First-principles data

- reaction Ru(chd)(CO)3* → Ru(CO)3* + chd* on Ru(10-15) precovered with 5.9 NH per nm², 1.69 nm² cell, chd: 1,3-cyclohexadiene: harmonic transition-state theory on RPBE//rev-vdW-DF2 (remark: the layer rearranges into a higher form than its reference, and a lower one may exist; the search may have missed a lower arrangement of the layer; DFT didn't follow the whole path; may be too fast, as any rise to the separated fragments isn't counted) log10 of the reactive sticking coefficient at 300 °C, neglecting site blocking by the layer -20.6
- reaction Ir(acac)(CO)$_2$* → Ir(CH$_3$C(O)CC(CH$_3$)O)(CO)$_2$* + H* on Ir(211) precovered with 7.7 NH per nm², 1.82 nm² cell, acac: acetylacetonate: harmonic transition-state theory on r2SCAN+rVV10//rev-vdW-DF2 (remark: the same calculation in rev-vdW-DF2 missed its lab check on clean surfaces' barriers; the barrier may be far too high, as the path may not begin at the reactant's lowest pose; may be too fast, as any rise to the separated fragments isn't counted) log10 of the reactive sticking coefficient at 300 °C, neglecting site blocking by the layer 0.0
- the reaction HCHO* → HCO* + H* on Mo(110) precovered with 8.9 Cl per nm², 1.12 nm² cell: harmonic transition-state theory on RPBE//rev-vdW-DF2 (remark: the layer rearranges into a higher form than its reference, and a lower one may exist; any barrier to entering the layer is left out) log10 of the reactive sticking coefficient at 300 °C, neglecting site blocking by the layer -15.4
- the reaction CH3CH2OH* → CH3CH2O* + H* on Rh(111) precovered with 1.9 (MeCp) per nm², 1.57 nm² cell: harmonic transition-state theory on rev-vdW-DF2 (remark: this method missed its lab check on clean surfaces' barriers; any barrier to entering the layer is left out) log10 of the reactive sticking coefficient at 300 °C, neglecting site blocking by the layer -2.3